Computed values

| crystal | space group | system | functional | remark | result |
|---|---|---|---|---|---|
| 4H-SiC | P6₃mc, no. 186 | Sc-As pair (Sc_Si–As_Si), on a hexagonal Si lattice site and a quasi-cubic Si lattice site, respectively, total spin moment 1 μB in the +1 charge state and 0 μB in the 0 charge state | DD-r2SCAN | - | transition level ε(+1/0) measured from the VBM 0.37 eV; transition level ε(+1/0) measured down from the CBM 3.13 eV |
| WO(CH₃O)F₃ + CH₃OH → WO(CH₃O)₂F₂ + HF (gas-phase protonolysis) | - | - | PW6B95-D3(BJ)//ωB97X-D3(BJ) | the same calculation in ωB97M-V missed its lab check on activation energies; the saddle lies below the separated products | activation enthalpy at 298 K relative to the separated reactants on the singlet surface -6.6 kJ mol⁻¹ |